1. self-trapped holes (a peroxide at charge +2) in amorphous Ga-Zn oxide (Ga:Zn = 1:1), mean over sites at the top of the valence band, Fermi level at the conduction band minimum, against the perfect film: DD-PBE0 (remark: a learned potential made the glass; not checked against measurements, and a related check on crystals missed) formation energy (charge +2) 5.51 eV
2. α-Al2O3, substitutional vanadium on the Al site, most stable geometry for each charge state: DFT-HSE06 (remark: the supercell may bias an open shell's anisotropy; not checked against measurements) change in formation energy at a hydrostatic volume change of -1.5% (charge +1, Fermi level at the valence band top) 75 meV, change in formation energy at a hydrostatic volume change of +1.5% (charge +1, Fermi level at the valence band top) -72 meV, change in formation energy at -2% biaxial strain in the (001) plane (charge +1, Fermi level at the valence band top) 202 meV, change in formation energy at +2% biaxial strain in the (001) plane (charge +1, Fermi level at the valence band top) 17 meV, change in formation energy at -1% strain under uniaxial stress along [100] in the most favourable orientation (charge +1, Fermi level at the valence band top) 18 meV, change in formation energy at +1% strain under uniaxial stress along [100] in the most favourable orientation (charge +1, Fermi level at the valence band top) -12 meV
3. reaction Ti(CH3)Cl3(g) + 2 SiH3Cl(g) → TiSi2(s) + CH4(g) + 5 HCl(g): ωB97M-V with measured sublimation enthalpies and rev-vdW-DF2's formation energy of the solid (remark: this method missed its lab check) reaction enthalpy at 298 K 1.62 eV
4. hexafluoroacetylacetone (enol) adsorbed on hydroxylated monoclinic HfO2(-111), with 2.3 terminal OH, 2.3 bridging OH and 2.3 H2O per nm², molecularly adsorbed at 0.76 per nm²: r2SCAN+rVV10 (remark: at best metastable, as a reacted form is lower in r2SCAN+rVV10; a bond of the surface opens) deformation energy of the surface 2.45 eV, deformation energy of the adsorbate 2.15 eV, interaction energy of the deformed adsorbate and surface -5.53 eV, nonlocal dispersion term of the adsorption energy -0.73 eV